Simulation summary

## intermetallic DyCuSn (P6_3mc, No. 186)
r2SCAN meta-GGA results
remark: 4f moments left out
magnetic moment: 0.00 μ_B/atom

## Zr3Te2 (zirconium telluride) (I4/mmm, No. 139)
rev-vdW-DF2 results
magnetic moment: 0.00 μ_B/atom

## Pb2Se5 (P1)
r2SCAN+rVV10 results
magnetic moment: 0.00 μ_B/atom

## OSeZr (P2_13, No. 198)
r2SCANh results
magnetic moment: 0.00 μ_B/atom